DFT results

Compound & Space group & Case & Functional & Remark & Result \\
\hline
rock-salt ThGe & - & - & r2SCAN & - & formation energy -0.92 eV/atom \\
SrCu$_9$Sn$_4$(001) & I4/mcm, no. 140 & - & r2SCAN & - & surface energy 0.86 J/m2 \\
K$_2$Sn$_2$S$_3$(310) & I2$_1$3, no. 199 & - & r²SCAN+rVV10 & - & surface energy 0.29 J/m2 \\
Au7CdAl2 & I4/mmm & (112) surface & r2SCAN & perhaps lowered by a distortion & surface energy 0.84 J/m2 \\